{"formula": "ordered InBr2I0.5Cl0.5", "sg": "Cm", "xc": "HSE06+D3", "mean distance d_avg of the 6 nearest atoms from the In site [Å]": 2.702}